compound, space group, case, theory, remark, result
S at the fcc Cu Σ9 (221)[1-10] symmetric tilt GB, -, one solute atom per 0.77 nm², r²SCAN, not checked against measurements, "solute segregation energy at the fracture surface, lowest-energy site of both surfaces, relative to a substitutional site in bulk Cu (negative means attraction to the surface) -2.50 eV"
"HfO2 + 12.5 at.% Gd (cation basis), orthorhombic Pbca, antipolar, with 3.12% of O sites empty to balance the dopant charge", -, "stress-free, one quasi-random Hf28Gd4O62 cell", HSE06 on r²SCAN+rVV10 geometries, not checked against measurements, "energy difference from the polar Pca2_1 phase, E − E(Pca2_1) -0.4 meV per formula unit"
gas-phase reaction HfCpCl3 + Si(OCH3)(OSiH3)3 → Hf(OSi(OSiH3)3)CpCl2 + CH3Cl, -, second reactant: a molecular model of a methoxy group; surface modeled: silica, ωB97X-D3(BJ), -, change in entropy from reactants to products at 298 K and 1 bar -48.9 J/(mol K); ΔZPVE from reactants to products -3.2 kJ/mol
β-N4Si3, -, "Be_i defect, in the lowest form on its migration path", HSE06, a rival form or path lies close; not checked against measurements, "charge-state +2 relaxation volume, Fermi level pinned to the valence band edge 4.9 Å3; trace of the relaxation volume tensor for q = +2, E_F at the CBM 9.3 Å3"
polar orthorhombic Hf0.5Zr0.5O2 with Ce substituting for 6.25% of the cations, -, "(001) film at -1% biaxial strain, one quasi-random Hf15Zr15Ce2O64 cell, uniform polarization reversal with the polar and spacer layers swapping roles", GGA-PBEsol, the same calculation in r2SCAN+rVV10 missed its lab check; real films switch at far lower fields, "intrinsic coercive field from the maximum slope of the switching path, forward 12.2 MV/cm; backward-switching intrinsic E_c, from the steepest gradient of the energy–polarization path 12.1 MV/cm"
Ru(0001) with a quarter monolayer of atomic oxygen adsorbed at hcp hollows in a (2×2) arrangement, -, "S atom (bonded to H and C, and to Ru of the surface; donating an H bond to O) of intact adsorbed PhSH, coverage 0.99 per nm²", RPBE ΔSCF on r²SCAN+rVV10 geometries, "its lab check passed, but had no case like this; at best metastable, as a reacted form is lower", "S 2p3/2 binding energy (referenced to the Fermi level, calibrated to one measured line) 163.55 eV"
RuI2(CO)2⁻ formation through loss of neutral CO in DEA to gaseous RuI2(CO)3, -, -, r²SCAN-D4//ωB97X-D3(BJ), not checked against measurements, thermochemical onset at 0 K -1.74 eV
amorphous silicon oxycarbide with 9% C and no H (modelled as Si42C10O64), -, "one He atom, at one cell's lowest site, centred 2.97 Å from the nearest atom of the undisturbed glass, closest contacts He to O 2.98 Å and He to O 2.98 Å", PBE0-D3(BJ) on r²SCAN+rVV10 geometries, not checked against measurements; the glass is a bond-switching model, "E_sol (vs. free gas, < 0 if bound) -0.05 eV"
homogeneous gas-phase protolytic reaction between Rh(CH2CHCH2)(CO)2 and N2H4 producing Rh(NH2NH)(CO)2 and CH3CHCH2, -, -, transition-state theory with Eckart tunneling on r²SCAN-D4//ωB97X-D3(BJ), the same calculation in ωB97M-V missed its lab check on rates, base-10 logarithm of the limiting high-pressure rate constant k_∞ in cm³ molecule⁻¹ s⁻¹ at 100 °C -19.8; base-10 logarithm of the limiting high-pressure rate constant k_∞ in cm³ molecule⁻¹ s⁻¹ at 200 °C -18.7; base-10 logarithm of the limiting high-pressure rate constant k_∞ in cm³ molecule⁻¹ s⁻¹ at 300 °C -18.0; base-10 logarithm of the limiting high-pressure rate constant k_∞ in cm³ molecule⁻¹ s⁻¹ at 400 °C -17.4
clean Rh(111) surface, -, "surface Rh atom (bonded to 9 Rh, and to Si of the adsorbate; level with the adsorbate-free surface's top heavy atom; one of 2 alike) beside reacted Si2Cl6 (split into 2 × Cl2Si (on Rh) and 2 × Cl (on Rh)), coverage 1.01 per nm²", r²SCAN ΔSCF on r²SCAN+rVV10 geometries, "its lab check passed, but had no case like this; other products may be lower", "Rh 3d5/2 binding energy (referenced to the Fermi level, calibrated to one measured line) 307.04 eV; E_B(Rh 3d5/2) − E_B(substrate Rh 3d5/2) -0.18 eV; initial-state component of the Rh 3d5/2 binding energy shift with respect to the substrate line -0.46 eV; final-state contribution to the Rh 3d5/2 core-level shift relative to the substrate peak 0.28 eV"
orthorhombic GeMgNi, Pnma, -, LAK, not checked against measurements, "resistivity–mean free path product for transport along a, constant-λ approximation 21.2 ×10⁻¹⁶ Ω m²; resistivity–mean free path product for transport along b, constant-λ approximation 10.2 ×10⁻¹⁶ Ω m²; (ρ₀λ)_c, constant mean free path 15.4 ×10⁻¹⁶ Ω m²; direction-averaged ρ₀λ product (constant mean free path approximation) 14.3 ×10⁻¹⁶ Ω m²"
zinc-blende BP, F-43m, "Ti_B defect, charge +1, Ti relaxed off the site, no free-carrier scattering, 1e20 defects/cm³", r²SCAN + T-matrix and Boltzmann transport, this method missed its lab check on dopants that give free carriers, lattice thermal conductivity at 300 K with defect scattering from the mass difference only 229 W/m-K; κ_lat at 300 K with the defect modeled as a pure force-constant perturbation 188 W/m-K
gaseous Ni(acac)2, -, acac: acetylacetonato, ωB97M(2)//PBE0-D3(BJ), a ground state's spin is unsure, energy of the triplet relative to the singlet 45.3 kJ/mol
interstitial H in amorphous In-Ga-Zn oxide (In:Ga:Zn = 4:1:1), -, "charge -1, as a hydroxyl whose O is bonded to In at 2.25 Å, In at 2.36 Å, In at 2.37 Å, with the next O 1.79 Å from H", r²SCAN, a learned potential made the glass; this method's wavenumbers just missed their lab check, "ω(O-H), harmonic stretch 3088 cm⁻¹; R_O-H 0.999 angstrom; Bader net charge on hydrogen 0.61 e"
gas-phase ion-pair formation e⁻ + AcOMe → CH3OC(O)CH2⁺ (rearranged) + H⁻ + e⁻, -, parent molecule: methyl acetate, PBE0-D3(BJ)//ωB97X-D3(BJ), not checked against measurements, thermochemical onset at 0 K 11.91 eV
Al_S in free-standing monolayer 2H-MoS2, -, -, r²SCAN+rVV10+SOC, such values missed their lab check, trap level E_t − E_v (1+/0) 0.19 eV; trap depth E_c − E_t (1+/0) 1.53 eV; vacuum-referenced (+1/0) charge transition level -5.93 eV; trap level E_t − E_v (0/1-) 1.32 eV; trap depth E_c − E_t (0/1-) 0.41 eV; vacuum-referenced (0/-1) charge transition level -4.81 eV
TiO2 (rutile), -, "(110) film clamped to the lattice of MoO2, space group Imma, the ideal rutile cell's axes a ≤ b", LDA, not checked against measurements, lattice parameter a 4.709 angstrom; b-axis lattice constant 4.709 angstrom; unit cell parameter c 2.758 angstrom; volume per f.u. 30.55 Å3; max. cell-angle deviation from 90° 2.6 °
amorphous In-Ga-Zn oxide (In:Ga:Zn = 1:2:1), -, "O atom (bonded to 1 In, 2 Ga and 1 Zn; to 1 In and 3 Zn without the defect; 2.81 Å from the defect) at interstitial H (charge -1; as a hydroxyl; nearest metals Ga at 2.5 Å, Ga at 2.6 Å, Ga at 2.6 Å, In at 2.7 Å and Ga at 3.4 Å)", LAK on r²SCAN geometries, "such values missed their lab check; a learned potential made the glass; metals trap two of the electrons, and in HSE06 such forms are almost never as stable as charge +1; includes a lasting rearrangement of the glass", C_Q (e²qQ/h) of ¹⁷O -2.47 MHz
a-HfO2 (6.7 OH/nm²), -, "reaction O-H* + Hf(NMe2)4 → O-Hf(NMe2)3* + HNMe2 (Hf(NMe2)4 = tetrakis(dimethylamido)hafnium) at a full inhibitor layer of CF3COOH (bound by CF3COOH + OH* → C2O2F3* + H2O; 4.2 per nm²), less one molecule per cell,, 1.19 nm² cell", rev-vdW-DF2//r²SCAN+rVV10, not checked against measurements; one patch of a glass that a learned potential made, energy change of reaction from isolated reactants to adsorbed products -0.75 eV; overall energy change of reaction from isolated reactants to isolated products -0.47 eV
Al(N(CH3)2)F* → AlF* + N(CH3)2* on the Al/Co-terminated CoAl(110) surface, -, -, rev-vdW-DF2, -, "Al-N bond length in the transition state (breaking bond) 2.35 angstrom; ν‡ (magnitude of the imaginary frequency, fixed slab) 157 cm⁻¹; q_Bader(ads) at the TS 0.19 e; zero-point vibrational energy correction to the forward reaction barrier -0.04 eV"
amorphous In-Ga-Zn oxide (In:Ga:Zn = 1:1:2), -, "Zn atom (bonded to 4 O; 3.84 Å from the defect) at interstitial H (charge -1; as H on metal; nearest metals Zn at 1.5 Å, In at 2.0 Å, In at 3.3 Å, Zn at 3.6 Å and In at 3.7 Å)", r²SCAN, "not checked against measurements; a learned potential made the glass; usually not the lowest form at this charge; includes a lasting rearrangement of the glass; without the cell's charged background, about 0.2 eV higher per unit of positive charge; with the core hole its sign may differ", "Zn 1s BE shift (initial state only) vs. mean Zn BE of the defect-free film -0.28 eV; Zn 1s binding energy shift in the initial-state approximation, relative to the same atom without the defect -0.12 eV"
gaseous Ir(cyclo[C(CHCH3)CHCHCHCH])(cod), -, "cod: 1,5-cyclooctadiene", ωB97M-V//ωB97X-D3(BJ), -, lowest-energy spin multiplicity 2
a-SiO2 (4.1 OH/nm²), -, "reaction O-H* + HfCl4 → O-HfCl3* + HCl at a full inhibitor layer of tris(dimethylamino)(methyl)silane (bound by SiMe(NMe2)3 + H* → SiC5H15N2* + C2H7N; 1.4 per nm²), less one molecule per cell,, 1.45 nm² cell, gas at 10 Pa", transition-state theory on optB88-vdW//r²SCAN+rVV10, not checked against measurements; one patch of a glass that a learned potential made; the slab has a lower form; with estimated vibrations, "log10(net TOF / s⁻¹) at 150 °C, without competing reactions 4.1; log10(net TOF / s⁻¹) at 250 °C, without competing reactions 4.1; log10(net TOF / s⁻¹) at 350 °C, without competing reactions 4.1"
GaN, -, "Pt_Ga defect, net spin 3 μB at charge 0 and 2 μB at charge -1", DD-r²SCAN, -, trap level E_t − E_v (0/1-) 2.63 eV; trap depth E_c − E_t (0/1-) 1.06 eV
CH3CH(CH3)OH adsorbed on Si/Ti-terminated C54-TiSi2(131) (axes a < b < c), -, -, optB88-vdW//rev-vdW-DF2, the same calculation in rev-vdW-DF2 missed its lab check, "adsorbate binding energy (negative = attractive) -1.55 eV; E_form (ref. CH4(g), H2O(g), H2(g)) 0.57 eV"
Si, -, "nearest-neighbor H_i–Sb_Si pair, in its lowest form at each charge", HSE06, the pair may not be bound, trap level E_t − E_v (2+/0) 0.04 eV; rate of change with pressure of E_T − E_V for the (+2/0) level -24 meV/GPa; d[E_C − ε(+2/0)]/dP 7 meV/GPa
interstitial N at the Σ3 (111)[1-10] symmetric tilt grain boundary in fluorite NiSi2, -, one solute atom per 0.88 nm², r²SCAN, not checked against measurements, ground-state-site segregation energy from an interstitial site in bulk NiSi2 (negative if energetically favourable) -0.80 eV
"Ga0.75Sc0.25N (wurtzite), Lu content 16.7% of cation sites", -, "stress-free, one quasi-random Ga28Sc12Lu8N48 cell, uniform polarization reversal through the layered hexagonal structure", LDA, not checked against measurements, "ferroelectric switching barrier 134.2 meV per formula unit; end-point energy difference of the switching path (final minus initial) at fixed dopant arrangement -1.0 meV per formula unit; c-axis spontaneous polarization, half the polarization change on switching 107.7 μC/cm2"
CaRh6As4, P-6m2, r2SCAN structure, LAK, -, average carrier speed at the Fermi level 3.56 ×10⁵ m/s
the aqueous cleavage of the Si-O bond of Si(CH3)3-OSiH3 (a cluster model of a low-k organosilicate) by HF2⁻, -, "3 further explicit waters, etchant at 1 mol/L, an alternative to the lowest path found, direct path with no adduct", ωB97M-V/SMD//B3LYP-D4, this method missed its lab check, Gibbs free energy of activation ΔG‡ at 25 °C for the greatest climb from the reactants or any previously reached minimum 86.4 kJ/mol
clean W(110) surface, -, "reaction Hf(NO3)4 → HfN4O12* (with its ring open) at a full inhibitor layer of acetic acid (bound by AcOH → C2H3O2* + ½ H2; 7.4 per nm²), 1.48 nm² cell, gas at 10 Pa", transition-state theory on optB88-vdW//r²SCAN+rVV10, "not checked against measurements; a higher saddle may lie on the way; an unconfirmed saddle; its electronic state is in doubt; other bonds change too; the adsorbed precursor is ionized, so this holds only at about one per cell; the inhibitors move aside, over an unknown barrier; with estimated vibrations", "log10 of the first-order rate constant for reaction of the adsorbed species, in s⁻¹, at 250 °C 8.7"
gas-phase reaction MoCp(CO)2(NO) → MoCp(CO)2 + NO, -, -, PBE0-D3(BJ), not checked against measurements; a ground state's spin is unsure, "bond strength as the dissociation enthalpy at T = 298 K 337.2 kJ/mol; ΔS(298 K, 1 bar) for the reaction 173 J/(mol K)"